compound; space group; case; functional; remark; result
TiAlN2; I41/amd; V_Ti–Br complex, nearest neighbours of Br: 6 N, 3 Ti, 1 Al, one Al displaced from its lattice site to an Ti site; DFT (r2SCAN); "not checked against measurements; the small cell strains the interstitial, raising its energy; the lone vacancy reconstructs, with one Al atom moved from its own site to a site of Ti"; "vacancy trapping energy of interstitial bromine neglecting zero-point energy (positive when trapping is favorable) 2.18 eV; interstitial Br–vacancy binding energy including zero-point energy (positive = attractive) 2.18 eV"
VSi2; P6222; Br trapped at a vacancy of V, Br next to 4 V and 8 Si, one Si atom moved from its own site to a site of V; RPBE on rescaled r2SCAN geometries; "not checked against measurements; the lowest interstitial has a host atom off its site, which may take a high barrier to reach; in the undisturbed crystal it would dissolve less, bind to vacancies much more strongly and perhaps move faster"; "vacancy trapping energy of interstitial bromine neglecting zero-point energy (positive when trapping is favorable) 3.80 eV; energy released when the vacancy captures an interstitial Br atom (positive if exothermic, with r²SCAN zero-point correction) 3.80 eV"